DFT results

Fe2Mn4GeSi (P-4m2) by DFT (r2SCAN) (remark: metallic, and in good metals electrons carry most of the heat) -> bulk over shear modulus 1.72, longitudinal sound speed 5.28 km/s, transverse sound speed 3.02 km/s, mean sound speed 3.36 km/s, Debye temperature 432 K, minimum lattice thermal conductivity 1.2 W/(m K)
YHoNBr3 (C2/m) by r2SCAN+rVV10 -> electrons per atom (filled shells, Ho 5d) 1.7, band centre from the valence band top (filled shells, Ho 5d) -2.42 eV, electrons per atom (filled shells, Y 4d) 1.5, band centre from the valence band top (filled shells, Y 4d) -2.26 eV, electrons per atom (filled shells, N 2p) 4.1, band centre from the valence band top (filled shells, N 2p) -1.04 eV
MgPd9Sb2 (P4/mmm) by DFT (r2SCAN) -> volume 16 Å³/atom
InFr5Cl6 (C2/m) by r2SCAN+rVV10 -> mean Bader charge (Fr) 0.86 e, mean Bader charge (In) 0.78 e, mean Bader charge (Cl) -0.85 e